With r2SCAN, we obtain for a Mo substitutional on Cr in MnCrV2 [P4/mmm] (1 out of 8) a lattice constant a of 4.084 Å, a lattice constant c of 2.883 Å, a mean distance from the doped site to its 8 nearest neighbours of 2.537 Å and a change in volume per atom of 1.229 %.
Calculations on a Pt substitutional on Pd in Al2Pd [Fm-3m] (6.25% Pt substitution) with r2SCAN yield a lattice constant a of 5.902 Å, a mean distance from the doped site to its 8 nearest neighbours of 2.552 Å and a change in volume per atom of -0.012 %.
Calculations on Co2Tb2I [P63/mmc] with PBEsol yield a lattice constant a of 3.879 Å and a lattice constant c of 16.61 Å.
With r2SCAN, we obtain for Al2Zn13 [R-3m] a lattice constant a of 7.083 Å and a lattice constant c of 17.21 Å.
Calculations on ZrHfSe2Te2 [P3m1] with r2SCAN+D3(BJ) yield a lattice constant a of 3.870 Å and a lattice constant c of 25.99 Å.
Calculations on an In substitutional on Zr in SnZr3O8 [P-43m] (1 out of 12) with r2SCAN yield a lattice constant a of 5.147 Å, a mean distance from the doped site to its 8 nearest neighbours of 2.300 Å and a change in volume per atom of 1.088 %.
With r2SCAN, we obtain for Ti6NbMoC4 [R3m] a lattice constant a of 6.080 Å and a lattice constant c of 14.78 Å.
Experimentally, Cu4Ti (I4/m) has a = 5.84, c = 3.62 Å (α, D1a, MoNi4 type). With r2SCAN, we obtain for β′-Cu4Ti a lattice constant a of 5.800 Å, a lattice constant c of 3.661 Å, a density of 8.145 g/cm³, a mean distance to the nearest neighbour of 2.574 Å and a mean distance from Ti to its 12 nearest neighbours of 2.596 Å.
Calculations on GaCoZr [P-62m] with PBEsol yield a lattice constant a of 6.878 Å, a lattice constant c of 3.309 Å, a density of 8.079 g/cm³, a mean distance to the nearest neighbour of 2.549 Å and a mean distance from Co to its 6 nearest neighbours of 2.563 Å.
Calculations on Sn substituting for In (site 2 of 6) in In6NP3As2 [Pm] (1 in 12) with r2SCAN yield a lattice constant a of 7.148 Å, a lattice constant b of 4.132 Å, a lattice constant c of 10.07 Å, a mean distance from the doped site to its 4 nearest neighbours of 2.579 Å and a change in volume per atom of 0.743 %.
With r2SCAN, we obtain for a Hf substitutional on Sc in ScSi2TaO8 [I-4] (1 out of 4) a lattice constant a of 4.678 Å, a lattice constant c of 10.32 Å, a mean distance from the doped site to its 8 nearest neighbours of 2.177 Å and a change in volume per atom of 0.377 %.
With r2SCAN, we obtain for Ba substituting for Ca (next to 6 Au and 2 Pd) in Ca6PdAu5 [C2/m] (1 in 18) a lattice constant a of 5.096 Å, a lattice constant b of 15.34 Å, a lattice constant c of 7.234 Å, a mean distance from the doped site to its 8 nearest neighbours of 3.280 Å and a change in volume per atom of 1.850 %.
Calculations on a film, in (111) orientation, of MnCs2Br6 (film thickness ~12 Å, plane indexed on the ordered lattice) with PBEsol yield a lattice constant a of 7.450 Å, a mean distance to the nearest neighbour of 2.707 Å and a height between the outermost atoms of 8.901 Å.
Calculations on NiCo2Rh [P4mm] with r2SCAN yield a lattice constant a of 2.573 Å, a lattice constant c of 7.028 Å, a density of 9.972 g/cm³, a mean distance to the nearest neighbour of 2.489 Å and a shortest distance between two atoms of 2.458 Å.
With HSE06, we obtain for a Ta substitutional on Ca in Al2Ca2O5 [Ima2] (1 out of 8) a lattice constant a of 14.21 Å, a lattice constant b of 5.378 Å, a lattice constant c of 5.268 Å, a mean distance from the doped site to its 7 nearest neighbours of 2.313 Å and a change in volume per atom of -0.861 %.
With HSE06, we obtain for S substituting for O (site 4 of 5) in KNb3O8 [Cmcm] (3.12% S) a lattice constant a of 3.770 Å, a lattice constant b of 21.53 Å, a lattice constant c of 9.134 Å, a mean distance from the doped site to its nearest neighbour of 2.190 Å and a change in volume per atom of 1.712 %.
With r2SCAN, we obtain for Pd5PtAs [P4/mmm] a lattice constant a of 3.954 Å, a lattice constant c of 7.034 Å, a density of 12.11 g/cm³, a mean distance to the nearest neighbour of 2.571 Å and a mean distance from As to its 8 nearest neighbours of 2.480 Å.
Calculations on a Sb substitutional on Zn (next to 1 Se and 3 Te) in Zn2SeTe [P3m1] (1 out of 18) with r2SCAN yield a lattice constant a of 4.171 Å, a lattice constant c of 6.980 Å, a mean distance from the doped site to its 4 nearest neighbours of 2.909 Å and a change in volume per atom of 2.516 %.
Calculations on a Sn substitutional on P in CuPS3 [P42/mnm] (1 out of 8) with r2SCAN yield a lattice constant a of 5.304 Å, a lattice constant c of 15.19 Å, a mean distance from the doped site to its 4 nearest neighbours of 2.408 Å and a change in volume per atom of 1.317 %.
Calculations on Zn substituting for Ni in NiO [Fm-3m] (1 in 16) with r2SCAN (remark: not the ground state) yield a lattice constant a of 4.193 Å, a mean distance from the doped site to its 6 nearest neighbours of 2.116 Å and a change in volume per atom of 0.317 %.
With r2SCAN, we obtain for Rh2LaP2 [P3221] a lattice constant a of 6.729 Å and a lattice constant c of 7.081 Å.
With r2SCAN, we obtain for Pd substituting for Co (site 2 of 2) in Co4PtNi15 [P4/mmm] (25% Pd) a lattice constant a of 3.574 Å, a lattice constant c of 17.38 Å, a mean distance from the doped site to its 12 nearest neighbours of 2.553 Å and a change in volume per atom of 1.991 %.
With r2SCAN+D3(BJ), we obtain for an As substitutional on S (site 3 of 3) in Sn2ZrS3Se3 [P3m1] (1 out of 12) a lattice constant a of 3.762 Å, a lattice constant c of 17.98 Å, a mean distance from the doped site to its 3 nearest neighbours of 2.685 Å and a change in volume per atom of -0.428 %.
With r2SCAN, we obtain for B substituting for C in Ge6Si3C [I-4m2] (1 in 5) a lattice constant a of 3.804 Å, a lattice constant c of 27.20 Å, a mean distance from the doped site to its 4 nearest neighbours of 2.221 Å and a change in volume per atom of 0.359 %.